Calculated properties

* Co4GaSe8 (F-43m), (001) surface, 15.0 Å film: BLYP work function 4.88 eV
* MnS2 (R-3m), sheet, 3 layers: rMS-RPBEl work function 5.49 eV
* Ta12Cr intermetallic (R-3m), (10-11) slab, 9.2 Å thick film: HSE06 work function 4.15 eV
* MgNiIn intermetallic (Pnma), (010) slab, 8.6 Å thick film: PBEsol work function 4.08 eV
* Mg3Y4Bi (R-3m), (11-20) surface, 8.0 Å film: r²SCAN work function 3.63 eV
* ZrTi3V2C6 (C2/m), (100) surface, 13.7 Å film: HSE06 work function 4.27 eV
* W2Pt3Pd intermetallic (Pmm2), (110) slab, 4.5 Å thick film: vdW-DF2 work function 5.09 eV
* PtPd6Au2 intermetallic (C2/m), (100) slab, 12.5 Å thick film: r²SCAN work function 5.04 eV